- gas-phase ion-pair formation e⁻ + SnMeCl → SnCl⁺ + CH3⁻ + e⁻: r²SCAN-D4//ωB97X-D3(BJ) (remark: not checked against measurements) thermodynamic threshold energy at 0 K 9.55 eV
- gas-phase ion-pair formation e⁻ + SiEtF2 → SiF2⁻ + C2H5⁺ + e⁻: CCSD(T)//ωB97X-D3(BJ) (remark: not checked against measurements) thermodynamic threshold energy at 0 K 9.43 eV
- e + WO$_{2}$(OH) → OH + WO$_{2}$+ + 2e (dissociative ionization, gas phase): PBE0-D3(BJ)//ωB97X-D3(BJ) (remark: not checked against measurements) thermodynamic threshold energy at 0 K 13.99 eV
- the gas-phase dissociative electron attachment e⁻ + MnCl(CO) → Mn(CO) + Cl⁻: r²SCAN-D4//ωB97X-D3(BJ) (remark: not checked against measurements; a ligand is only loosely held, with no true bond) thermodynamic threshold energy at 0 K 1.48 eV
- gas-phase dissociative ionization e⁻ + SeH(OEt) → SeH⁺ + OEt + 2 e⁻: B2GP-PLYP-D3(BJ)//ωB97X-D3(BJ) (remark: not checked against measurements; a structure keeps a stray imaginary mode) thermodynamic threshold energy at 0 K 11.85 eV
- the gas-phase dissociative electron attachment e⁻ + Ni(CO)2 → Ni(CO)⁻ + CO: r²SCAN-D4//ωB97X-D3(BJ) (remark: not checked against measurements) thermodynamic threshold energy at 0 K 1.43 eV
- gas-phase dissociative ionization e⁻ + Ta(tBu)Cl4 → TaCl4 + tBu⁺ + 2 e⁻: r²SCAN-D4//ωB97X-D3(BJ) (remark: not checked against measurements) thermodynamic threshold energy at 0 K 8.51 eV
- dissociative (e,2e) reaction of gas-phase LaH$_{3}$ leading to neutral LaH$_{2}$ and the H⁺ ion: CCSD(T)//ωB97X-D3(BJ) (remark: not checked against measurements) thermodynamic threshold energy at 0 K 16.50 eV
- the gas-phase dissociative electron attachment e⁻ + tBuCOOH → (CH3)2CC(O)OH⁻ + CH3, parent molecule: pivalic acid: r²SCAN-D4//ωB97X-D3(BJ) (remark: not checked against measurements) thermodynamic threshold energy at 0 K 1.69 eV
- the gas-phase dissociative ionization e⁻ + SnMe2(NH2) → SnMe2⁺ + NH2 + 2 e⁻: PBE0-D3(BJ)//ωB97X-D3(BJ) (remark: not checked against measurements) thermodynamic threshold energy at 0 K 9.68 eV
- gas-phase ion-pair formation e⁻ + SnH2(NHMe2) → SnH(NHMe2)⁺ + H⁻ + e⁻: PBE0-D3(BJ)//ωB97X-D3(BJ) (remark: not checked against measurements) thermodynamic threshold energy at 0 K 8.02 eV
- the gas-phase dissociative electron attachment e⁻ + MnBr3 → MnBr2⁻ + Br: r²SCAN-D4//ωB97X-D3(BJ) (remark: not checked against measurements) thermodynamic threshold energy at 0 K 0.33 eV